Calculated properties

formula  system  method  remark  ΔE$_{B}$(O 1s) w.r.t. perfect bulk (initial-state approx., 1 atom, 5.1 Å from defect center) [eV]
monoclinic hafnium dioxide  Y$_{\mathrm{Hf}}$–H$_{\mathrm{i}}$ pair, charge state 0  r2SCAN  such values missed their lab check  0.20